First-principles data

crystal	system	method	remark	NQCC C_Q for ¹⁷O [MHz]
InGaZnO<sub>4</sub> quenched into the amorphous state at 270 K ps⁻¹	O atom (bonded to 1 In, 1 Ga and 2 Zn; 3.45 Å from the defect) at interstitial H (charge +1; as a hydroxyl; nearest metals Ga at 2.3 Å, Ga at 2.7 Å, Zn at 2.7 Å, In at 2.8 Å and Zn at 3.0 Å)	HSE06 on r2SCAN geometries	such values missed their lab check; a learned potential made the glass	1.89